We ran r2SCAN meta-GGA on a dilute Os impurity in Nb2V2C3 [No. 12] and found that its ΔH_sol(Os) is 1.57 eV, its enthalpy of dissolution per Os atom at saturation is 2.25 eV and its volume change per Os solute atom is 1.0 Å³.
We ran r2SCAN meta-GGA on a dilute Os impurity in Ta5Si3N [No. 193] and found that its ΔH_sol(Os) is 0.31 eV, its enthalpy of dissolution per Os atom at saturation is 0.88 eV and its volume change per Os solute atom is -3.9 Å³.
We ran r2SCAN meta-GGA on a dilute Os impurity in Zr5Si4 [No. 92] and found that its ΔH_sol(Os) is 0.30 eV, its enthalpy of dissolution per Os atom at saturation is 1.06 eV and its volume change per Os solute atom is -14.4 Å³.
We ran r2SCAN meta-GGA on a dilute Os solute in La3Ir2 [R-3] and found that its ΔH_sol(Os) is 0.49 eV, its enthalpy of dissolution per Os atom at saturation is 0.49 eV, its volume change per Os solute atom is -3.3 Å³ and its binding energy between a vacancy and a solute Os atom is -0.09 eV.
When a dilute Os impurity in TiTa3C4 [No. 221] is calculated with r2SCAN meta-GGA, the ΔH_sol(Os) is 2.53 eV, the enthalpy of dissolution per Os atom at saturation is 2.53 eV and the volume change per Os solute atom is 0.0 Å³.
We ran r2SCAN meta-GGA on a dilute Os impurity in Hf4ZrN5 [No. 87] and found that its ΔH_sol(Os) is 3.58 eV, its enthalpy of dissolution per Os atom at saturation is 3.58 eV and its volume change per Os solute atom is -3.8 Å³.